Calculated properties

transition-state theory on optB88-vdW//r2SCAN+rVV10 run on bare TiN(100) surface, reaction SiMe3Cl → SiMe3* + Cl* (SiMe3Cl = chlorotrimethylsilane), cell footprint 1.16 nm², gas pressure set to 10 Pa (remark: r2SCAN+rVV10 missed its lab check on sticking probabilities; its electronic state is in doubt) finished: Arrhenius activation energy referenced to the adsorbed state at 250 °C = 0.86 eV, log10 of the rate constant from the adsorbed state in s⁻¹ at 250 °C = 4.1, common logarithm of the rate coefficient for the reverse process (per second) at 250 °C = 2.3, lg(r_f / s⁻¹) per site, reverse reaction excluded, T = 250 °C = -1.9
transition-state theory on ωB97M-V//r2SCAN+rVV10 run on non-crystalline SiO2 with 4.1 surface OH groups per square nanometer, reaction Ru(tmm)(CO)3 → Ru(tmm)(CO)2* + CO (Ru(tmm)(CO)3 = tricarbonyl(trimethylenemethane)ruthenium) at a full inhibitor layer of trimethoxy(propyl)silane (bound by Si(nPr)(OMe)3 + H* → SiC5H13O2* + CH4O; 2.8 per nm²), less one molecule per cell,, cell footprint 1.45 nm², gas pressure set to 10 Pa (remark: not checked against measurements; an unconfirmed saddle; one patch of a glass that a learned potential made; the slab has a lower form; with estimated vibrations) finished: Arrhenius activation energy referenced to the adsorbed state at 250 °C = 1.62 eV, log10 of the rate constant from the adsorbed state in s⁻¹ at 250 °C = -3.7, common logarithm of the rate coefficient for the reverse process (per second) at 250 °C = 8.6, log10 of the reaction probability per surface collision at 250 °C = -13.9
transition-state theory on r2SCAN+rVV10 run on non-crystalline HfO2 with 6.7 surface OH groups per square nanometer, reaction [C5H7O2]* + Hf(NMe2)4 → NMe2* + [C5H7O2]Hf(NMe2)3* (Hf(NMe2)4 = tetrakis(dimethylamido)hafnium) at a full inhibitor layer of acetylacetone (enol) (bound by Hacac + OH* → C5H7O2* + H2O; 3.3 per nm²), cell footprint 1.19 nm², gas pressure set to 10 Pa (remark: not checked against measurements; from a constrained structure, not a true saddle; one patch of a glass that a learned potential made; with estimated vibrations) finished: Arrhenius activation energy referenced to the adsorbed state at 250 °C = 1.95 eV, log10 of the forward prefactor in s⁻¹ at 250 °C, with the adsorbed state as the initial state = 8.7, log10 of the rate constant from the adsorbed state in s⁻¹ at 250 °C = -10.1, log10 of the reaction probability per surface collision at 250 °C = -23.1
transition-state theory on HSE06-D3(BJ)//r2SCAN+rVV10 run on amorphous Al2O3 with 7.2 OH per nm², reaction [C2H5O]* + Mo(PhEt)2 → [C2H5O]Mo(PhEt)* + PhEt (Mo(PhEt)2 = bis(ethylbenzene)molybdenum) at a full inhibitor layer of ethanol (bound by EtOH + OH* → C2H5O* + H2O; 5.4 per nm²), less one molecule per cell,, 1.11 nm² cell, gas at 10 Pa (remark: not checked against measurements; crowded by its periodic images; from a constrained structure, not a true saddle; one patch of a glass that a learned potential made; the slab has a lower form; the top may be a constrained point on the way into the layer; with estimated vibrations) finished: Arrhenius activation energy referenced to the adsorbed state at 250 °C = 3.13 eV, log10 of the rate constant from the adsorbed state in s⁻¹ at 250 °C = -17.9
transition-state theory on optB88-vdW//r2SCAN+rVV10 run on Si(100)(2×1) saturated with one OH/H pair per dimer (all OH on one side of the row), reaction O-[C3H9Si]* + Ru(EtCp)2 → O-Ru(EtCp)* + [C3H9Si]EtCp (Ru(EtCp)2 = bis(ethylcyclopentadienyl)ruthenium) at a full inhibitor layer of (dimethylamino)trimethylsilane (bound by SiMe3(NMe2) + H* → SiC3H9* + C2H7N; 3.4 per nm²), cell footprint 1.18 nm², gas pressure set to 10 Pa (remark: not checked against measurements; crowded by its periodic images; from a constrained structure, not a true saddle; with estimated vibrations) finished: Arrhenius activation energy referenced to the adsorbed state at 250 °C = 6.74 eV, log10 of the rate constant from the adsorbed state in s⁻¹ at 250 °C = -53.8
transition-state theory on r2SCAN+rVV10 run on bare Cu(111), reaction HfCp(NMe2)3 → C11H22HfN3* + H* (by C-H scission; HfCp(NMe2)3 = (cyclopentadienyl)tris(dimethylamido)hafnium) at a full inhibitor layer of methanethiol (bound by MeSH → CH3S* + ½ H2; 6.1 per nm²), less one molecule per cell,, 1.48 nm² cell, gas at 10 Pa (remark: not checked against measurements; an unconfirmed saddle; the inhibitors move aside, over an unknown barrier; with estimated vibrations) finished: Arrhenius activation energy referenced to the adsorbed state at 250 °C = 0.75 eV, log10 of the forward prefactor in s⁻¹ at 250 °C, with the adsorbed state as the initial state = 12.7, log10 of the rate constant from the adsorbed state in s⁻¹ at 250 °C = 5.5, log10 of the reaction probability per surface collision at 250 °C = -6.2
transition-state theory on r2SCAN+rVV10 run on bare Ru(0001), reaction HfCl4 → HfCl3* + Cl* at a full inhibitor layer of aniline (bound by aniline → C6H6N* + ½ H2; 1.9 per nm²), less one molecule per cell,, 1.57 nm² cell, gas at 10 Pa (remark: not checked against measurements; with estimated vibrations) finished: Arrhenius activation energy referenced to the adsorbed state at 250 °C = 0.65 eV, log10 of the forward prefactor in s⁻¹ at 250 °C, with the adsorbed state as the initial state = 13.1, log10 of the rate constant from the adsorbed state in s⁻¹ at 250 °C = 6.9, common logarithm of the rate coefficient for the reverse process (per second) at 250 °C = 11.0, lg(r_f / s⁻¹) per site, reverse reaction excluded, T = 250 °C = 4.1
transition-state theory on optB88-vdW//r2SCAN+rVV10 run on amorphous Si3N4 with 4.3 NH2 and 4.3 NH per nm², carrying the product of Mo(C6H6)2 → Mo(C6H6)* + C6H6, reaction Mo(C6H6)* + H2 → MoH(C6H6)* + H* (with that H on an atom that held the fragment, with further changes of bonds), cell footprint 1.16 nm², gas pressure set to 10 Pa (remark: not checked against measurements; a lower path may exist; includes a rearrangement of the surface; its edge-sharing tetrahedra may be unusually reactive; one patch of a glass that a learned potential made; the adsorbed molecule has a nearly broken bond; the precursor's own reaction is doubtful; the slab has a lower form) finished: Arrhenius activation energy referenced to the adsorbed state at 250 °C = 1.30 eV, log10 of the rate constant from the adsorbed state in s⁻¹ at 250 °C = 0.5, lg(r_f / s⁻¹) per site, reverse reaction excluded, T = 250 °C = -9.5
transition-state theory on r2SCAN+rVV10 run on bare tungsten(110), reaction [C2H3O2]* + Mo(CO)6 → [C2H3O2]Mo(CO)5* + CO at a full inhibitor layer of acetic acid (bound by AcOH → C2H3O2* + ½ H2; 7.4 per nm²), less one molecule per cell,, cell footprint 1.48 nm², gas pressure set to 10 Pa (remark: not checked against measurements; a lower path may exist; with estimated vibrations) finished: Arrhenius activation energy referenced to the adsorbed state at 250 °C = 1.96 eV, log10 of the forward prefactor in s⁻¹ at 250 °C, with the adsorbed state as the initial state = 10.0, log10 of the rate constant from the adsorbed state in s⁻¹ at 250 °C = -8.9, common logarithm of the rate coefficient for the reverse process (per second) at 250 °C = 3.8, log10 of the reaction probability per surface collision at 250 °C = -22.9
transition-state theory on rev-vdW-DF2//r2SCAN+rVV10 run on Cu2O(100) with 5.6×10¹⁴ cm⁻² bridging OH (copper native oxide model), reaction Ru(EtCp)2 → C14H17Ru* + H* (by C-H scission, and then H2O leaves to the gas; Ru(EtCp)2 = bis(ethylcyclopentadienyl)ruthenium) at a full inhibitor layer of (dimethylamino)trimethylsilane (bound by SiMe3(NMe2) + H* → SiC3H9* + C2H7N; 2.8 per nm²), cell footprint 1.43 nm², gas pressure set to 10 Pa (remark: not checked against measurements; a higher saddle may lie on the way; a surface atom is drawn up, over an unknown barrier; an unconfirmed saddle; with estimated vibrations) finished: Arrhenius activation energy referenced to the adsorbed state at 250 °C = 2.85 eV, log10 of the rate constant from the adsorbed state in s⁻¹ at 250 °C = -13.4, common logarithm of the rate coefficient for the reverse process (per second) at 250 °C = 8.7, log10 of the reaction probability per surface collision at 250 °C = -30.0
transition-state theory on HSE06-D3(BJ)//r2SCAN+rVV10 run on non-crystalline TiO2 with 4.1 surface OH groups per square nanometer, reaction O-H* + Hf(NMe2)4 → O-Hf(NMe2)3* + HNMe2 (Hf(NMe2)4 = tetrakis(dimethylamido)hafnium) at a full inhibitor layer of aniline (bound by aniline + OH* → C6H6N* + H2O; 2.7 per nm²), less one molecule per cell,, cell footprint 1.46 nm², gas pressure set to 10 Pa (remark: not checked against measurements; from a constrained structure, not a true saddle; one patch of a glass that a learned potential made; with estimated vibrations) finished: Arrhenius activation energy referenced to the adsorbed state at 250 °C = 0.65 eV, log10 of the rate constant from the adsorbed state in s⁻¹ at 250 °C = 6.9, common logarithm of the rate coefficient for the reverse process (per second) at 250 °C = -1.1, log10 of the reaction probability per surface collision at 250 °C = 0.0
transition-state theory on optB88-vdW//r2SCAN+rVV10 run on non-crystalline Ta2O5 with 4.7 surface OH groups per square nanometer, reaction C6H6N* + H2 → aniline + H* at a full inhibitor layer of aniline (bound by aniline + OH* → C6H6N* + H2O; 3.9 per nm²), cell footprint 1.27 nm², gas pressure set to 10 Pa (remark: r2SCAN+rVV10 missed its lab check on layers' densities and losses; one patch of a glass that a learned potential made; the slab has a lower form) finished: Arrhenius activation energy referenced to the adsorbed state at 250 °C = 1.32 eV, log10 of the rate constant from the adsorbed state in s⁻¹ at 250 °C = -1.2, common logarithm of the rate coefficient for the reverse process (per second) at 250 °C = 10.2, k_B T² d ln k_des/dT for the gaseous product at 250 °C = 0.73 eV, common logarithm of k_des in s⁻¹ for the volatile product at 250 °C = 11.2, log10 of the reaction probability per surface collision at 250 °C = -15.4
transition-state theory on r2SCAN+rVV10 run on W native oxide, modeled as a-WO3 with 4.1 OH/nm², reaction O-H* + Ru(acac)2(CO)2 → O-Ru(acac)(CO)2* + Hacac (Ru(acac)2(CO)2 = bis(acetylacetonato)dicarbonylruthenium), cell footprint 1.46 nm², gas pressure set to 10 Pa (remark: this method missed its lab check on sticking probabilities; a higher saddle may lie on the way; one patch of a glass that a learned potential made; the saddle covers only part of the step) finished: Arrhenius activation energy referenced to the adsorbed state at 250 °C = 0.92 eV, log10 of the forward prefactor in s⁻¹ at 250 °C, with the adsorbed state as the initial state = 13.4, log10 of the rate constant from the adsorbed state in s⁻¹ at 250 °C = 4.6, common logarithm of the rate coefficient for the reverse process (per second) at 250 °C = 7.5, log10 of the reaction probability per surface collision at 250 °C = -4.5